AlCo (Pm-3m), V_Al–S complex; RPBE on rescaled r2SCAN geometries (remark: not checked against measurements; run without spin, though r2SCAN would give the crystal moments; the small cell strains the interstitial, raising its energy); base-10 logarithm of the number of vacancies per host atom needed to bind half of the sulfur atoms at 100 °C -67.4; base-10 logarithm of the number of vacancies per host atom needed to bind half of the sulfur atoms at 400 °C -37.5; base-10 logarithm of the number of vacancies per host atom needed to bind half of the sulfur atoms at 800 °C -23.6
Ir (Fm-3m), S–vacancy complex; PBEsol on rescaled r2SCAN geometries (remark: not checked against measurements; the small cell strains the interstitial, raising its energy); base-10 logarithm of the number of vacancies per host atom needed to bind half of the sulfur atoms at 100 °C -64.2; base-10 logarithm of the number of vacancies per host atom needed to bind half of the sulfur atoms at 400 °C -36.3; base-10 logarithm of the number of vacancies per host atom needed to bind half of the sulfur atoms at 800 °C -23.4